First-principles data

We ran r2SCAN meta-GGA on NiPdTe in Pnma and found that its incompressibility is 130 GPa.

When Co3Al2B2 in Cmmm is calculated with r2SCAN meta-GGA, the cell volume per atom is 9.7 A^3/atom.